DFT results

FeCoPt2 (I4/mmm) was studied in DFT-LDA (remark: doubtful: it includes the strain energy of another functional's geometry), where its formation energy equals -0.10 eV per atom.

Within HSE03, a neutral interstitial silver atom in 6H-perovskite Ba3LaRu2O9 (30 atoms per supercell) (remark: doubtful: the run may have ended in a false, metastable or unconverged electronic or spin state) is found to have a theoretical widest gap near the Fermi level of 0.596 eV and a theoretical gap between filled and empty levels of 0.000 eV.

The (100) surface of GdCuOSe (P4/nmm) (3.9 Å film) was studied in SevenNet-0 (machine-learned potential), where its surface energy equals 0.60 J/m².

Silver substituting for palladium in Pt9Pd2Sb (P4/mmm) (substituted fraction x = 1/8) was studied in r2SCAN meta-GGA, where its substitution energy equals 0.06 eV.

The (100) surface of BaCaCdSb2 (Cmc21) (7.1 Å film) was studied in HSE06 hybrid DFT, where its mean distance to the nearest neighbour equals 3.013 Å, its distance between the film's outermost nuclei equals 5.477 Å and its shortest distance between two atoms equals 2.791 Å.

A neutral niobium antisite on the tungsten site in Nb2WSi3C6 (P3m1) (48-atom cell, chemical potentials of the pure elements) was studied in DFT (PBEsol), where its formation energy equals -1.00 eV.

A neutral aluminum vacancy in CoAl2 (P4/mmm) (24 atoms per supercell) was studied in r2SCAN+rVV10, where its density of states within about 0.4 eV of the Fermi level equals 0.392 states/eV per atom.

SnGe8Si (R3m) was studied in GFN1-xTB (tight binding), where its density of states within about 0.4 eV of the Fermi level equals 0.097 states/eV per atom.

The neutral scandium self-interstitial in Sc3O (P6_3/mcm) (O-rich limit, 24-atom supercell) was studied in DFT-LDA (remark: doubtful: it includes the strain energy of another functional's geometry), where its formation energy equals 4.22 eV.

Within DFT (PBEsol), PbCGe2Si6 (Cm) is found to have a volume of 19.5 Å³ per atom.

A neutral gold vacancy (13-fold site) in Au4CuGa2 (Pbam) (28-atom cell, chemical potentials of the pure elements) was studied in r2SCAN+D3(BJ)-ATM, where its formation energy equals 0.49 eV.

Within WC, Au substituting for Ni (6-fold site) in HfNiAl (P-62m) (1 in 9) (remark: doubtful: it includes the strain energy of another functional's geometry) is found to have a substitution energy of 0.70 eV.

Within HSE06 hybrid DFT, a neutral hafnium vacancy in HfZr2N3 (P-6m2) (48-atom cell, chemical potentials of the pure elements) (remark: doubtful: it includes the strain energy of another functional's geometry) is found to have a formation energy of 4.29 eV.

Within HSE12s, the (001) surface of CsO4Br (I41/amd) (7.4 Å film) is found to have an electron affinity of 2.47 eV.

Within DFT (PBEsol), a neutral copper vacancy in CoNi2CuAl4 (P4mm) (32-atom cell, chemical potentials of the pure elements) is found to have a formation energy of 0.57 eV.

RbTlAu2I4 (I222) was studied in PET-MAD-S 1.6 (machine-learned potential), where its volume equals 40.0 Å³ per atom.